compound; space group; theory; result
triclinic SnLi2P6O18; P1, No. 1; DFT (r2SCAN); "field gradient Vzz (Sn) -4.68 ×10²¹ V/m²; field gradient's asymmetry (Sn) 0.07"
Ca2Ni3Rh; R-3m; DFT (r2SCAN); "absorption of a small sphere in water (400 to 700 nm) 22 μm²/μm³; absorption of a small sphere in water (700 to 1350 nm) 4.5 μm²/μm³"
monoclinic NpLiRbCl5; C2/c, No. 15; r2SCAN+rVV10; "nearest neighbours (Li–Cl) 2.35 Å; nearest neighbours (Np–Cl) 2.73 Å; nearest neighbours (Rb–Cl) 3.20 Å"
Pb2(SeO4)F2; C2/c; r2SCAN with spin–orbit coupling; r2SCAN gap with the coupling 3.50 eV
rhombohedral PdRh2MgSc4; R-3m, No. 166; DFT (r2SCAN); "absorption of a small sphere in water (400 to 700 nm) 19 μm²/μm³; absorption of a small sphere in water (700 to 1350 nm) 8.2 μm²/μm³"
Ga-1212 GaCu2EuSr2O7; -; r2SCAN+U; "energy above hull 0.0 meV/atom; density 6.18 g/cm³"
LaOsO5; C2/c; DFT (r2SCAN); net moment 0.0 μB/atom
Cu3Zn4Ga; Pmma; DFT (r2SCAN); energy of formation -0.1 eV/atom
W2Rh3Ir3; Amm2; DFT (r2SCAN); "electrons per atom (filled shells, W 5d) 4.8; band centre from the Fermi level (filled shells, W 5d) -3.83 eV; electrons per atom (filled shells, Rh 4d) 8.2; band centre from the Fermi level (filled shells, Rh 4d) -3.56 eV; electrons per atom (filled shells, Ir 5d) 7.8; band centre from the Fermi level (filled shells, Ir 5d) -4.10 eV"
K2NaCrCl6; Fm-3m; r2SCAN+U+rVV10; distance to the next valence band of its spin 0.00 eV
orthorhombic Ga4PdLa; Cmcm, No. 63; DFT (r2SCAN); states at the Fermi level 0.30 per eV per atom
orthorhombic SnIn2Au2; Cmcm, No. 63; DFT (r2SCAN); "field gradient Vzz (Sn) 2.64 ×10²¹ V/m²; field gradient's asymmetry (Sn) 0.52"
triclinic C22H22CoN4O6; P-1, No. 2; r2SCAN+rVV10; site moments (Co) 2.59 μB
YRuRhB2; I-4m2; DFT (r2SCAN); states at the Fermi level 0.13 per eV per atom
monoclinic AuRb6H2Cl3; C2/m, No. 12; r2SCAN+rVV10 shifted to the HSE06 gap; "onset of direct absorption at 1 per μm 3.88 eV; calculated onset above band gap 0.06 eV; onset of direct absorption at 10 per μm 4.39 eV; direct absorption at 589 nm 0.00 per μm; efficiency of an ideal solar cell 0.5 μm thick by direct absorption 0.1 %"
monoclinic Bi5Rh2Mg4; P2/m, No. 10; DFT (r2SCAN); states at the Fermi level 0.38 per eV per atom
Ni4Zn3Si; P4/mmm; DFT (r2SCAN); "interband ε2 (0.5 eV) 87; interband ε2 (0.75 eV) 45; interband ε2 (1 eV) 29; interband ε2 (1.25 eV) 23; interband ε2 (1.5 eV) 17; interband ε2 (2 eV) 12"
monoclinic InMgRbBr4; P21/m, No. 11; r2SCAN+rVV10; band centre from the valence band top (filled shells, Br 4p) -2.04 eV
triclinic C16H11N3; P-1, No. 2; r2SCAN+rVV10 shifted to the HSE06 gap; "refractive index at long wavelengths 1.98; electronic permittivity 3.92; refractive index at 589 nm 2.15; birefringence at long wavelengths 0.658; birefringence at 589 nm 0.848; onset of direct absorption at 1 per μm 2.55 eV"
rhombohedral Ga4Co; R-3m, No. 166; DFT (r2SCAN); resistivity times mean free path along worst axis 32.2 ×10⁻¹⁶ Ω m²
orthorhombic Au6Ca2GeSi; Pmmn, No. 59; DFT (r2SCAN); "nearest neighbours (Au–Si) 2.44 Å; nearest neighbours (Au–Ge) 2.51 Å; nearest neighbours (Ca–Au) 3.08 Å"
Ca5RhPd4; P4/mmm; DFT (r2SCAN); "reflectance (450 nm) 50 %; reflectance (550 nm) 65 %; reflectance (633 nm) 69 %; reflectance (650 nm) 69 %"
triclinic Hg2CuTlF8; P-1, No. 2; DFT (r2SCAN); volume 14 Å³/atom
KLiB2Br8; R-3; r2SCAN with spin–orbit coupling; "valence spin splitting 0.00 meV; valence spin splitting coefficient α 0.00 eV Å; conduction spin splitting 0.00 meV; conduction spin splitting coefficient α 0.00 eV Å"
trigonal TiGeMoO6; P-31c, No. 163; r2SCAN+U shifted to the HSE06 gap; "refractive index at long wavelengths 2.43; electronic permittivity 5.90; refractive index at 589 nm 2.68; birefringence at long wavelengths 0.034; birefringence at 589 nm 0.144; onset of direct absorption at 1 per μm 1.89 eV"
cubic CmIr2; Fd-3m, No. 227; DFT (r2SCAN); "mean Bader basin volume (Cm) 17.6 Å³; mean Bader basin volume (Ir) 18.5 Å³"
tetragonal AlZr4Si; P4/mcc, No. 124; DFT (r2SCAN); "mean Bader charge (Zr) 0.76 e; mean Bader charge (Al) -1.32 e; mean Bader charge (Si) -1.72 e"
HfCl3; P63/mcm; r2SCAN+rVV10; resistivity times mean free path along worst axis 383 ×10⁻¹⁶ Ω m²
monoclinic Ni2Y2La; C2/c, No. 15; DFT (r2SCAN); "reflectance (450 nm) 55 %; reflectance (550 nm) 55 %; reflectance (633 nm) 55 %; reflectance (650 nm) 55 %"
trigonal Ni2HgBr6; P-31m, No. 162; r2SCAN+U+rVV10 shifted to the HSE06 gap; "refractive index at 589 nm (across c) 2.25; refractive index at 589 nm (along c) 2.15"
tetragonal CuPd6Mo; P4/mmm, No. 123; DFT (r2SCAN); bulk modulus 201 GPa
monoclinic Sn4PTe2Se; P2/m, No. 10; r2SCAN+rVV10; "mean Bader charge (Sn) 0.78 e; mean Bader charge (P) -0.96 e; mean Bader charge (Te) -0.65 e; mean Bader charge (Se) -0.87 e"